Relaxed structures from a DFT study of these cases:
- an O vacancy with added F near the interface of Al2O3 on Ga-terminated GaAs(001)
- an O vacancy near the interface of Al2O3 on Ga-terminated GaAs(001)

They can include metastable forms and reference structures, such as a clean host or a free molecule. Learned potentials proposed many of the starting structures, and made any amorphous part.

A periodic cell (Al56As48Ga56H2O94), relaxed in r2SCAN:
256
Lattice="11.3358 0 0 0 11.3358 0 -0.0466 0.1965 31.2178" pbc="T T T"
Ga 8.71 8.685 0.144
O 1.851 4.156 0.207
Ga 2.652 8.814 0.242
Ga 8.207 2.758 0.29
Ga 5.827 5.52 0.328
Ga 0.183 11.246 0.3
Ga 5.32 0.475 0.513
Ga 2.91 2.933 0.979
As 9.852 4.318 1.389
As 1.298 7.171 1.471
As 7.089 7.29 1.475
As 4.131 10.081 1.721
As 9.92 10.075 1.715
As 1.36 1.369 1.885
As 6.995 1.486 1.894
As 4.404 4.469 1.964
Ga 8.484 5.773 2.92
Ga 11.246 2.988 2.995
Ga 2.72 5.868 3.043
Ga 5.638 8.631 3.008
Ga 11.321 8.562 3.045
Ga 8.481 0.062 3.195
Ga 2.797 0.053 3.292
Ga 5.727 2.998 3.348
As 1.342 4.383 4.446
As 9.864 7.167 4.443
As 9.861 1.596 4.5
As 4.179 7.264 4.459
As 7.016 9.994 4.527
As 4.209 1.55 4.612
As 7.152 4.478 4.574
As 1.329 9.969 4.577
Ga 11.262 0.143 5.918
Ga 2.744 2.991 5.944
Ga 5.598 5.849 5.903
Ga 11.277 5.784 5.903
Ga 8.452 8.58 5.915
Ga 5.631 0.118 5.979
Ga 8.489 2.991 5.974
Ga 2.793 8.62 5.967
As 4.181 4.425 7.323
As 1.353 7.202 7.338
As 9.839 10.058 7.32
As 1.331 1.558 7.351
As 7.038 1.575 7.354
As 9.882 4.397 7.378
As 7.002 7.231 7.361
As 4.185 10.059 7.371
Ga 5.589 2.998 8.748
Ga 11.272 8.65 8.737
Ga 2.75 0.14 8.772
Ga 8.438 0.145 8.768
Ga 11.263 2.966 8.798
Ga 2.77 5.821 8.777
Ga 8.422 5.802 8.769
Ga 5.597 8.662 8.796
As 4.169 1.576 10.147
As 9.837 7.251 10.142
As 9.834 1.55 10.214
As 1.334 4.414 10.17
As 6.986 4.411 10.193
As 4.154 7.27 10.205
As 1.332 10.053 10.19
As 7.015 10.091 10.19
Ga 11.243 0.11 11.63
Ga 5.572 0.173 11.587
Ga 2.731 2.972 11.553
Ga 8.395 2.983 11.615
Ga 5.587 5.874 11.612
Ga 11.257 5.86 11.568
Ga 8.428 8.649 11.584
Ga 2.728 8.663 11.675
As 4.089 4.453 12.924
As 1.342 1.554 12.98
As 6.958 1.579 13.039
As 9.82 4.469 12.959
As 7.004 7.309 13.035
As 4.177 10.123 13.034
As 1.266 7.237 13.078
As 9.845 9.984 13.057
Ga 11.237 3.014 14.295
Ga 5.5 3.114 14.333
Ga 2.738 5.83 14.445
Ga 8.451 5.901 14.419
Ga 8.383 11.4 14.383
Ga 2.718 0.146 14.475
Ga 5.535 8.69 14.499
Ga 11.271 8.659 14.627
As 9.782 1.592 15.643
As 6.911 4.556 15.71
As 4.104 1.776 15.788
As 4.023 7.327 15.827
As 1.23 4.354 15.85
As 1.493 9.978 15.968
As 7.002 10.118 15.971
As 9.757 7.142 16.123
Ga 0.149 0.39 16.854
Ga 8.213 2.946 16.896
Ga 5.704 0.547 17.083
Ga 5.571 6.073 17.129
Ga 2.48 2.866 17.337
Ga 10.836 5.206 17.359
Ga 8.115 8.463 17.47
Ga 2.177 7.798 17.625
O 1.411 1.462 17.93
O 6.937 1.901 17.918
O 9.375 3.951 17.975
O 6.549 7.49 18.066
H 4.981 5.137 18.269
O 4.557 11.399 18.401
O 10.764 11.29 18.511
O 3.443 8.386 18.887
O 2.863 3.779 18.999
O 0.097 4.693 19.102
O 9.001 8.983 19.055
Al 0.895 0.702 19.465
Al 10.785 9.833 19.497
Al 10.002 3.569 19.603
Al 7.08 2.122 19.664
O 1.357 10.246 19.684
Al 6.14 7.601 19.801
Al 4.879 0.41 20
O 8.727 2.211 20.114
Al 4.373 3.718 20.09
O 6.295 3.746 20.111
Al 1.585 4.712 20.082
Al 2.92 9.528 20.058
O 11.098 2.146 20.161
O 6.604 0.508 20.331
O 7.716 6.791 20.318
O 10.926 8.262 20.29
O 1.749 6.44 20.544
O 5.11 6.388 20.567
Al 9.136 7.854 20.565
O 5.957 9.197 20.582
O 4.356 2.012 20.694
Al 7.402 5.109 20.819
O 9.152 4.607 20.854
O 1.77 1.179 20.987
O 10.407 10.84 20.968
Al 9.761 1.167 21.082
Al 3.459 6.668 21.074
O 3.869 10.813 21.109
O 3.252 4.594 21.218
Al 7.168 10.369 21.232
Al 0.496 7.311 21.4
O 3.335 8.416 21.451
O 0.467 4.217 21.645
Al 0.759 2.439 21.74
O 8.452 9.088 21.698
Al 3.253 1.225 21.91
O 10.176 6.781 22.022
O 8.474 0.296 22.161
Al 4.818 9.282 22.183
Al 10.179 4.946 22.354
Al 9.591 10.205 22.447
O 6.906 5.176 22.518
O 10.702 1.681 22.614
O 2.3 2.679 22.865
O 3.526 6.394 22.939
O 5.926 7.872 22.947
O 6.3 10.381 22.852
Al 3.083 4.436 23.034
O 1.054 7.686 23.037
Al 5.448 6.134 23.206
O 6.702 2.069 23.288
O 4.051 0.744 23.43
O 9.091 3.735 23.356
Al 7.3 3.759 23.527
O 4.761 4.299 23.552
O 10.792 9.72 23.593
Al 7.604 0.414 23.741
Al 2.711 7.833 23.738
O 3.738 9.358 23.709
Al 10.764 7.334 23.933
Al 7.004 8.938 23.886
Al 9.904 2.33 24.036
O 10.895 5.55 23.98
O 8.37 10.094 24.215
O 1.602 0.679 24.315
Al 5.342 1.553 24.287
Al 3.142 10.855 24.534
O 2.154 4.373 24.585
O 9.023 7.675 24.625
Al 0.49 10.705 24.632
Al 1.669 2.535 24.655
O 8.791 1.292 24.859
O 11.251 2.941 24.976
O 5.397 6.257 24.981
O 6.49 0.437 25.216
O 6.895 4.166 25.167
O 1.829 9.742 25.21
Al 9.626 9.326 25.347
Al 5.097 4.437 25.354
O 2.418 7.141 25.444
O 4.728 2.626 25.5
Al 10.975 4.651 25.454
O 11.165 8.027 25.626
O 6.216 8.96 25.551
O 10.611 10.787 25.873
Al 2.34 5.424 26.03
O 4.089 11.406 25.962
O 9.491 5.076 26.324
Al 5.949 7.308 26.253
Al 1.447 8.394 26.282
O 2.116 2.276 26.423
Al 9.07 7.09 26.45
Al 5.718 10.489 26.393
Al 7.853 1.126 26.463
Al 3.794 1.735 26.649
O 3.879 4.85 26.61
Al 7.688 4.557 26.715
O 7.436 6.486 26.733
O 0.729 5.154 26.755
O 8.003 2.763 27.044
O 8.963 8.909 26.973
O 4.73 7.227 27.531
Al 10.569 11.051 27.597
O 6.743 11.472 27.618
O 9.124 0.674 27.848
Al 0.925 2.265 27.804
O 6.144 4.526 27.796
O 2.174 8.932 27.825
O 4.901 9.808 27.855
O 0.749 0.518 28.031
O 10.735 3.132 28.004
O 9.969 6.896 27.987
Al 10.443 5.16 28.113
Al 4.596 5.536 28.223
O 4.442 1.67 28.256
Al 3.848 8.481 28.421
Al 9.074 2.634 28.456
O 11.067 9.652 28.513
O 8.691 4.504 28.749
Al 9.691 8.528 28.731
Al 4.88 11.281 28.798
Al 1.485 10.313 28.922
O 3.056 5.441 28.991
O 1.935 2.838 29.128
Al 7.743 11.447 29.241
Al 7.013 4.858 29.301
O 3.079 11.281 29.281
Al 3.2 1.708 29.555
O 0.153 5.348 29.574
Al 1.786 4.608 29.747
O 5.718 6.02 29.719
O 8.468 9.812 29.667
O 8.325 1.847 29.902
O 3.656 8.476 30.109
O 6.066 11.428 30.102
H 10.835 0.922 30.356
O 9.821 7.71 30.449
O 1.242 10.127 30.703
O 6.955 4.241 30.936
O 3.996 1.973 31.073
Ga 10.911 6.264 31.138

A periodic cell (Al56As48Ga56H2O94, charge +2), relaxed in HSE06:
256
Lattice="11.3358 0 0 0 11.3358 0 -0.0466 0.1965 31.2178" pbc="T T T"
Ga 8.718 8.716 0.153
Ga 2.675 8.83 0.241
Ga 8.238 2.791 0.287
Ga 0.198 11.279 0.305
Ga 5.785 5.475 0.353
Ga 5.347 0.513 0.487
Ga 3.013 3.059 0.87
As 9.873 4.354 1.404
As 7.076 7.306 1.435
As 1.321 7.187 1.473
As 4.151 10.13 1.704
As 9.947 10.102 1.724
As 1.41 1.51 1.784
As 7.02 1.518 1.889
As 4.447 4.484 2.075
Ga 8.497 5.826 2.905
Ga 11.285 3.043 3
Ga 0.026 8.595 3.044
Ga 5.665 8.677 2.983
Ga 2.747 5.923 3.071
Ga 8.518 0.103 3.189
Ga 2.821 0.161 3.226
Ga 5.79 3.005 3.4
As 9.894 7.209 4.439
As 9.906 1.64 4.494
As 1.376 4.43 4.465
As 4.221 7.326 4.463
As 7.051 10.032 4.519
As 1.377 10.052 4.535
As 4.242 1.581 4.627
As 7.209 4.526 4.587
Ga 11.316 0.195 5.904
Ga 2.794 3.047 5.947
Ga 11.313 5.839 5.904
Ga 5.648 5.905 5.895
Ga 8.499 8.63 5.906
Ga 2.843 8.711 5.947
Ga 5.68 0.154 5.976
Ga 8.554 3.046 5.978
As 4.237 4.484 7.324
As 1.405 7.277 7.32
As 9.896 10.109 7.312
As 1.383 1.61 7.352
As 7.092 1.625 7.351
As 9.939 4.449 7.398
As 7.058 7.28 7.365
As 4.246 10.114 7.391
Ga 5.653 3.06 8.738
Ga -0.005 8.709 8.728
Ga 2.82 0.218 8.767
Ga 8.506 0.198 8.751
Ga -0.007 3.018 8.8
Ga 2.834 5.903 8.753
Ga 8.477 5.859 8.771
Ga 5.67 8.715 8.798
As 9.899 1.595 10.221
As 4.229 1.661 10.165
As 1.403 4.491 10.156
As 7.05 4.462 10.206
As 4.223 7.331 10.214
As 9.899 7.31 10.153
As 1.409 10.117 10.18
As 7.104 10.142 10.198
Ga -0.001 0.165 11.613
Ga 5.663 0.247 11.551
Ga 8.465 3.029 11.612
Ga 2.806 3.095 11.557
Ga -0.015 5.91 11.556
Ga 5.659 5.933 11.611
Ga 8.514 8.707 11.606
Ga 2.815 8.755 11.657
As 7.035 1.617 13.047
As 1.392 1.662 12.963
As 9.908 4.502 12.967
As 4.151 4.567 12.975
As 4.299 10.193 13.021
As 1.363 7.296 13.058
As 7.087 7.353 13.058
As 9.982 10.027 13.093
Ga 2.9 0.353 14.343
Ga 5.591 3.19 14.304
Ga 8.493 0.104 14.364
Ga 11.3 3.075 14.354
Ga 8.531 5.909 14.407
Ga 2.84 6.011 14.502
Ga 5.616 8.719 14.503
Ga 0.003 8.584 14.632
As 9.747 1.683 15.7
As 6.968 4.609 15.719
As 4.176 1.9 15.806
As 1.515 10.27 15.8
As 1.304 4.472 15.87
As 4.02 7.585 15.932
As 7.168 10.129 15.967
As 9.882 7.072 16.178
Ga 0.105 0.529 16.914
Ga 5.868 0.635 16.95
Ga 8.108 2.954 17.03
Ga 5.559 6.135 17.028
Ga 2.529 3.013 17.372
Ga 10.82 5.018 17.423
Ga 8.215 8.344 17.451
Ga 3.102 10.044 17.616
O 1.297 1.703 17.888
O 6.857 1.882 18.003
O 4.665 11.086 18.042
O 9.357 3.875 18.056
O 6.636 7.48 18.069
H 4.987 5.213 18.16
O 10.992 11.139 18.601
O 3.836 8.936 18.957
O 2.911 3.801 19.075
O 0.104 4.535 19.13
O 9.432 8.588 19.223
O 2.118 10.749 19.156
Al 1.051 0.837 19.422
Al 10.755 9.755 19.618
Al 5.057 10.311 19.562
Al 9.959 3.438 19.684
Al 6.739 1.915 19.826
Al 6.061 7.366 19.755
O 6.294 3.761 20.08
O 6.507 11.415 20.084
O 11.041 1.994 20.216
O 8.537 2.074 20.208
Al 4.405 3.735 20.201
Al 1.558 4.597 20.17
Al 2.613 9.387 20.2
O 0.816 8.852 20.337
O 4.943 6.216 20.446
O 7.589 6.632 20.356
O 1.741 6.328 20.539
O 5.994 9.017 20.465
O 4.675 2.013 20.597
Al 8.965 7.643 20.678
O 9.144 4.558 20.872
Al 7.383 4.941 20.856
O 1.927 1.253 20.994
O 3.968 10.572 21.047
Al 9.692 1.069 21.117
O 10.328 10.697 21.054
Al 3.401 6.45 21.219
Al 7.132 10.273 21.282
O 3.191 4.502 21.369
Al 0.693 7.443 21.384
O 3.303 8.234 21.4
Al 3.621 0.95 21.521
O 0.4 4.096 21.625
O 10.326 6.896 21.58
O 8.379 8.967 21.719
Al 0.798 2.331 21.889
O 8.364 0.176 22.153
Al 4.698 9.144 22.227
Al 10.223 4.912 22.297
O 6.851 5.086 22.536
Al 9.481 10.091 22.55
O 10.657 1.557 22.655
O 6.182 10.241 22.812
O 5.852 7.774 22.929
O 2.099 2.78 23.076
O 3.477 6.348 23.062
O 1.074 7.645 23.109
Al 2.969 4.393 23.239
O 3.993 0.703 23.274
O 6.672 2.017 23.267
O 9.099 3.692 23.32
Al 5.409 6.031 23.303
Al 7.32 3.693 23.544
O 4.694 4.278 23.626
O 10.743 9.594 23.649
O 3.643 9.289 23.697
Al 7.582 0.415 23.762
O 10.81 5.643 23.866
Al 2.675 7.747 23.945
Al 6.883 8.902 23.884
Al 9.886 2.305 24.053
Al 10.844 7.44 24.062
Al 5.263 1.476 24.219
O 8.309 10.036 24.178
O 1.531 0.629 24.366
Al 3.064 10.851 24.463
O 9.076 7.664 24.643
Al 0.448 10.639 24.679
Al 1.577 2.544 24.761
O 2.006 4.462 24.81
O 8.76 1.256 24.855
O 11.175 2.958 25.012
O 5.431 6.212 25.042
O 6.446 0.38 25.169
O 6.926 4.114 25.168
O 1.799 9.673 25.217
Al 5.145 4.354 25.39
Al 11.044 4.716 25.376
Al 9.543 9.308 25.397
O 4.716 2.548 25.455
O 6.171 8.929 25.548
O 2.417 7.111 25.638
O 11.176 7.994 25.746
O 10.547 10.755 25.889
O 4.055 11.385 25.865
O 9.507 5.098 26.259
Al 5.98 7.279 26.29
Al 2.334 5.41 26.425
Al 1.44 8.397 26.395
Al 5.67 10.478 26.37
Al 7.821 1.107 26.469
O 2.079 2.231 26.468
Al 9.103 7.044 26.468
Al 3.766 1.695 26.612
O 3.943 4.719 26.599
Al 7.729 4.553 26.721
O 7.463 6.476 26.745
O 0.603 5.14 26.844
O 8 2.737 27.025
O 8.924 8.874 27.001
O 4.769 7.228 27.567
Al 10.536 11.027 27.623
O 6.714 11.454 27.581
O 6.143 4.531 27.737
Al 0.886 2.245 27.846
O 4.855 9.825 27.835
O 9.085 0.644 27.858
O 2.178 8.971 27.89
O 9.949 6.873 28.027
O 0.711 0.503 28.058
O 10.704 3.099 28.054
Al 10.441 5.138 28.085
Al 4.546 5.514 28.142
O 4.427 1.653 28.211
O 2.733 5.622 28.401
Al 3.849 8.479 28.437
Al 9.042 2.631 28.453
O 11.057 9.628 28.515
O 8.625 4.498 28.674
Al 9.678 8.507 28.749
Al 4.861 11.285 28.793
Al 1.471 10.335 28.953
O 1.952 2.889 29.096
Al 7.734 11.441 29.225
Al 6.933 4.801 29.275
O 3.067 11.315 29.301
Al 3.211 1.742 29.533
Al 1.78 4.711 29.554
O 0.102 5.305 29.61
O 5.452 5.763 29.734
O 8.46 9.815 29.673
O 8.306 1.864 29.902
O 3.681 8.446 30.125
O 6.065 11.436 30.075
H 10.825 0.926 30.347
O 9.825 7.731 30.47
O 1.25 10.142 30.723
O 7.025 4.317 30.944
O 4.056 2.027 31.021
O 2.329 4.635 31.14
Ga 10.902 6.293 31.141

A periodic cell (Al56As48Ga56H2O94, charge +1, net moment 1 μB), relaxed in HSE06:
256
Lattice="11.3358 0 0 0 11.3358 0 -0.0466 0.1965 31.2178" pbc="T T T"
Ga 8.71 8.681 0.134
O 1.899 4.18 0.178
Ga 2.645 8.814 0.241
Ga 8.211 2.755 0.28
Ga 5.832 5.502 0.332
Ga 0.179 11.244 0.303
Ga 5.318 0.478 0.507
Ga 2.918 2.938 0.963
As 9.849 4.316 1.39
As 1.291 7.166 1.468
As 7.09 7.287 1.468
As 4.129 10.083 1.72
As 9.916 10.068 1.715
As 1.361 1.378 1.878
As 6.995 1.488 1.891
As 4.409 4.464 1.976
Ga 8.484 5.775 2.913
Ga 11.247 2.992 2.99
Ga 2.717 5.869 3.036
Ga 5.639 8.631 2.998
Ga 11.321 8.558 3.041
Ga 8.481 0.06 3.188
Ga 2.798 0.06 3.286
Ga 5.732 2.994 3.353
As 1.343 4.384 4.445
As 9.863 7.166 4.441
As 9.863 1.597 4.493
As 4.179 7.266 4.451
As 7.015 9.994 4.523
As 4.211 1.551 4.613
As 7.158 4.482 4.573
As 1.328 9.972 4.568
Ga 11.265 0.145 5.906
Ga 2.746 2.995 5.937
Ga 11.278 5.786 5.896
Ga 5.6 5.853 5.891
Ga 8.454 8.582 5.907
Ga 5.635 0.118 5.973
Ga 8.494 2.993 5.965
Ga 2.796 8.624 5.955
As 1.333 1.559 7.345
As 7.043 1.579 7.35
As 4.186 4.43 7.317
As 1.356 7.208 7.332
As 9.842 10.062 7.313
As 9.884 4.399 7.376
As 7.003 7.233 7.356
As 4.187 10.061 7.366
Ga 5.597 3.007 8.736
Ga 11.276 8.655 8.723
Ga 2.754 0.143 8.76
Ga 8.446 0.15 8.755
Ga 11.266 2.967 8.787
Ga 2.777 5.827 8.763
Ga 8.421 5.804 8.757
Ga 5.601 8.667 8.783
As 4.176 1.583 10.137
As 9.838 7.255 10.132
As 9.838 1.553 10.213
As 1.34 4.418 10.157
As 6.991 4.417 10.196
As 4.159 7.276 10.2
As 1.335 10.058 10.187
As 7.021 10.097 10.179
Ga 2.741 2.981 11.532
Ga 11.257 5.858 11.542
Ga 11.248 0.113 11.621
Ga 5.591 0.191 11.566
Ga 8.402 2.986 11.609
Ga 5.592 5.885 11.604
Ga 8.43 8.655 11.564
Ga 2.735 8.669 11.658
As 4.09 4.463 12.917
As 1.349 1.568 12.968
As 6.964 1.587 13.042
As 9.833 4.474 12.955
As 7.018 7.317 13.036
As 4.193 10.135 13.013
As 1.263 7.239 13.062
As 9.838 9.988 13.05
Ga 11.253 3.026 14.291
Ga 5.511 3.132 14.321
Ga 2.784 0.21 14.429
Ga 2.691 5.799 14.42
Ga 8.473 5.906 14.411
Ga 8.38 11.401 14.383
Ga 5.583 8.745 14.469
Ga 11.224 8.614 14.587
As 9.792 1.6 15.63
As 6.935 4.56 15.704
As 4.109 7.258 15.733
As 4.12 1.806 15.794
As 1.423 10.057 15.844
As 1.24 4.345 15.886
As 7.01 10.132 15.997
As 9.772 7.134 16.145
Ga 0.127 0.431 16.899
Ga 8.225 2.941 16.898
Ga 5.728 0.592 17.1
Ga 5.621 6.056 17.152
Ga 2.521 8.3 17.282
Ga 2.498 2.855 17.385
Ga 10.799 5.147 17.365
Ga 8.123 8.463 17.487
O 6.974 1.909 17.923
O 1.404 1.458 17.958
O 9.383 3.931 17.991
O 6.565 7.481 18.077
H 4.97 5.127 18.247
O 4.55 0.237 18.416
O 10.75 11.285 18.53
O 3.531 8.711 18.712
O 2.877 3.783 19.039
O 0.1 4.688 19.104
O 9.012 8.966 19.061
Al 0.876 0.701 19.498
Al 10.766 9.835 19.53
Al 10.005 3.562 19.632
Al 7.084 2.119 19.674
O 1.329 10.251 19.7
Al 6.153 7.587 19.817
Al 4.872 0.448 20.033
Al 2.911 9.579 20.048
O 8.726 2.21 20.134
Al 4.374 3.724 20.147
O 6.29 3.74 20.118
Al 1.576 4.705 20.106
O 11.09 2.135 20.176
O 6.601 0.506 20.336
O 7.715 6.776 20.335
O 10.934 8.249 20.285
O 1.758 6.439 20.523
O 5.069 6.374 20.496
Al 9.143 7.84 20.581
O 5.96 9.187 20.578
O 4.354 2.031 20.761
Al 7.4 5.096 20.841
O 9.149 4.604 20.866
O 1.763 1.185 21.005
O 10.393 10.835 20.994
Al 9.75 1.159 21.107
Al 3.456 6.623 21.126
O 3.857 10.824 21.105
Al 7.158 10.363 21.242
O 3.246 4.604 21.268
O 3.361 8.396 21.331
Al 0.505 7.305 21.402
O 0.461 4.21 21.638
O 8.446 9.086 21.683
Al 0.746 2.435 21.761
Al 3.237 1.232 21.941
O 10.185 6.774 22.014
Al 4.8 9.252 22.148
O 8.458 0.286 22.171
Al 10.175 4.945 22.367
O 6.879 5.16 22.527
Al 9.565 10.188 22.472
O 10.687 1.684 22.623
O 6.274 10.371 22.848
O 2.283 2.674 22.89
O 5.912 7.858 22.947
O 3.526 6.418 22.97
O 1.065 7.67 23.038
Al 3.074 4.425 23.084
O 6.693 2.061 23.312
Al 5.444 6.126 23.264
O 4.046 0.735 23.438
O 9.082 3.733 23.363
Al 7.291 3.751 23.546
O 4.749 4.316 23.592
O 10.781 9.691 23.597
O 3.708 9.339 23.652
Al 7.602 0.411 23.753
Al 2.688 7.827 23.808
Al 6.943 8.96 23.894
Al 9.89 2.327 24.046
O 10.901 5.542 23.976
Al 10.778 7.329 23.95
O 8.357 10.064 24.201
O 1.596 0.646 24.315
Al 5.338 1.528 24.31
Al 3.143 10.835 24.518
O 2.134 4.361 24.614
O 9.057 7.647 24.642
Al 0.494 10.662 24.635
Al 1.653 2.511 24.673
O 8.791 1.272 24.862
O 11.241 2.929 24.978
O 5.408 6.255 25.02
O 6.493 0.415 25.221
O 6.901 4.164 25.181
O 1.847 9.694 25.185
Al 9.626 9.3 25.348
Al 5.112 4.425 25.394
O 4.725 2.611 25.51
Al 10.979 4.642 25.451
O 2.411 7.119 25.487
O 11.184 8.024 25.633
O 6.199 8.956 25.563
O 10.617 10.761 25.872
O 4.091 11.389 25.945
Al 2.331 5.401 26.073
O 9.496 5.068 26.318
Al 5.965 7.303 26.285
Al 1.446 8.386 26.309
O 2.105 2.246 26.427
Al 5.714 10.485 26.411
Al 7.855 1.109 26.47
Al 9.08 7.073 26.455
Al 3.785 1.711 26.647
O 3.878 4.833 26.616
Al 7.7 4.55 26.735
O 0.714 5.132 26.767
O 7.448 6.481 26.754
O 7.997 2.746 27.037
O 8.968 8.892 26.975
O 4.736 7.231 27.547
Al 10.563 11.031 27.596
O 6.748 11.458 27.616
O 9.123 0.662 27.843
Al 0.912 2.252 27.813
O 6.127 4.523 27.778
O 2.173 8.94 27.833
O 4.891 9.809 27.863
O 0.736 0.507 28.038
O 10.725 3.12 28.008
O 9.98 6.883 27.986
Al 10.441 5.145 28.104
Al 4.574 5.537 28.222
O 4.43 1.648 28.251
Al 9.066 2.622 28.447
Al 3.842 8.479 28.431
O 11.068 9.638 28.513
O 8.66 4.495 28.712
Al 9.694 8.513 28.729
Al 4.861 11.27 28.815
O 2.994 5.48 28.917
Al 1.476 10.311 28.931
O 1.936 2.838 29.118
Al 7.739 11.438 29.236
Al 6.986 4.838 29.288
O 3.066 11.28 29.291
Al 3.192 1.704 29.551
O 0.13 5.325 29.579
Al 1.777 4.617 29.723
O 5.672 5.969 29.724
O 8.465 9.807 29.665
O 8.325 1.842 29.895
O 3.652 8.48 30.114
O 6.063 11.424 30.099
H 10.824 0.923 30.359
O 9.816 7.703 30.444
O 1.236 10.125 30.708
O 6.972 4.247 30.929
O 3.994 1.972 31.062
Ga 10.904 6.258 31.132
